First-principles data

[DFT-r2SCAN] Sr6La3Cu3Ti3O20 (Cm): density-of-states mass of conduction electrons = 5.3 m0, Nc at 300 K = 3.1e+20 per cm³, gap to the next-higher conduction band in the same spin channel = 0.29 eV, effective mass of a hole (m*h) = 0.89 m0, mh* (DOS) = 1.7 m0, NV (300 K) = 5.6e+19 per cm³
[r²SCAN+U] CoCrO4 (Cmcm): density-of-states mass of conduction electrons = 4.9 m0, Nc at 300 K = 2.7e+20 per cm³, gap to the next-higher conduction band in the same spin channel = 0.00 eV, effective mass of a hole (m*h) = 2.3 m0, mh* (DOS) = 2.8 m0, NV (300 K) = 1.2e+20 per cm³
[r²SCAN+rVV10] C13H12BrF3O2 (P21): density-of-states mass of conduction electrons = 8.5 m0, Nc at 300 K = 6.2e+20 per cm³, energy separation to the next conduction band = 0.00 eV, effective mass of a hole (m*h) = 19 m0, mh* (DOS) = 13 m0, NV (300 K) = 1.1e+21 per cm³
[DFT-r2SCAN] Na2Lu3(TeO3)4I3 (P2/c): density-of-states mass of conduction electrons = 2.2 m0, Nc at 300 K = 8e+19 per cm³, energy separation to the next conduction band = 0.11 eV, effective mass of a hole (m*h) = 0.80 m0, mh* (DOS) = 3.4 m0, NV (300 K) = 1.6e+20 per cm³
[DFT-r2SCAN] Cs2TlInF6 (Fm-3m): density-of-states mass of conduction electrons = 2.3 m0, Nc at 300 K = 8.8e+19 per cm³, energy separation to the next conduction band = 1.31 eV, effective mass of a hole (m*h) = 1.3 m0, mh* (DOS) = 3.6 m0, NV (300 K) = 1.7e+20 per cm³
[r²SCAN+rVV10] Ag3SbBr2Cl6 (C2/m): density-of-states mass of conduction electrons = 2.0 m0, Nc at 300 K = 7e+19 per cm³, energy separation to the next conduction band = 2.78 eV, effective mass of a hole (m*h) = 1.5 m0, mh* (DOS) = 3.5 m0, NV (300 K) = 1.7e+20 per cm³
[r²SCAN+rVV10] Rb2PrSmSe4 (P2/m): density-of-states mass of conduction electrons = 1.1 m0, Nc at 300 K = 2.7e+19 per cm³, energy separation to the next conduction band = 0.02 eV, effective mass of a hole (m*h) = 0.75 m0, mh* (DOS) = 1.4 m0, NV (300 K) = 4.4e+19 per cm³
[r²SCAN+U] Na4CoO4 (P-1): density-of-states mass of conduction electrons = 17 m0, Nc at 300 K = 1.8e+21 per cm³, gap to the next-higher conduction band in the same spin channel = 0.02 eV, effective mass of a hole (m*h) = 7.5 m0, mh* (DOS) = 8.5 m0, NV (300 K) = 6.2e+20 per cm³
[r²SCAN+rVV10] Cs2Pb2Cl5F (Amm2): density-of-states mass of conduction electrons = 0.71 m0, Nc at 300 K = 1.5e+19 per cm³, energy separation to the next conduction band = 0.24 eV, effective mass of a hole (m*h) = 0.33 m0, mh* (DOS) = 0.35 m0, NV (300 K) = 5.1e+18 per cm³
[DFT-r2SCAN] Ca2BN2Br (R-3m): density-of-states mass of conduction electrons = 0.43 m0, Nc at 300 K = 7e+18 per cm³, energy separation to the next conduction band = 1.56 eV, effective mass of a hole (m*h) = 6.3 m0, mh* (DOS) = 15 m0, NV (300 K) = 1.4e+21 per cm³
[DFT-r2SCAN] CsCu2F5 (P21/c): density-of-states mass of conduction electrons = 12 m0, Nc at 300 K = 1e+21 per cm³, gap to the next-higher conduction band in the same spin channel = 0.04 eV, mh* (DOS) = 19 m0, NV (300 K) = 2.1e+21 per cm³, VB1–VB2 splitting in the spin channel of the VBM = 0.41 eV
[DFT-r2SCAN] RbSm3F10 (Fm-3m): density-of-states mass of conduction electrons = 1.1 m0, Nc at 300 K = 3e+19 per cm³, energy separation to the next conduction band = 0.99 eV, effective mass of a hole (m*h) = 24 m0, mh* (DOS) = 24 m0, NV (300 K) = 3e+21 per cm³
[DFT-r2SCAN] SrZrN2 (I41/amd): density-of-states mass of conduction electrons = 0.22 m0, Nc at 300 K = 2.7e+18 per cm³, energy separation to the next conduction band = 2.06 eV, effective mass of a hole (m*h) = 0.83 m0, mh* (DOS) = 2.3 m0, NV (300 K) = 9e+19 per cm³
[DFT-r2SCAN] KZn(CO3)F (P-6c2): density-of-states mass of conduction electrons = 0.59 m0, Nc at 300 K = 1.1e+19 per cm³, energy separation to the next conduction band = 1.09 eV, effective mass of a hole (m*h) = 2.8 m0, mh* (DOS) = 6.8 m0, NV (300 K) = 4.4e+20 per cm³
[r²SCAN+rVV10] 2H-vanadium diselenide (P63/mmc): density-of-states mass of conduction electrons = 3.8 m0, Nc at 300 K = 1.9e+20 per cm³, gap to the next-higher conduction band in the same spin channel = 0.30 eV, effective mass of a hole (m*h) = 1.8 m0, mh* (DOS) = 1.8 m0, NV (300 K) = 6.3e+19 per cm³
[r²SCAN+U] K2CePuO4 (P2/m): density-of-states mass of conduction electrons = 7.2 m0, Nc at 300 K = 4.9e+20 per cm³, gap to the next-higher conduction band in the same spin channel = 0.08 eV, energy offset to the CBM of the other spin channel = 0.53 eV, effective mass of a hole (m*h) = 16 m0, mh* (DOS) = 18 m0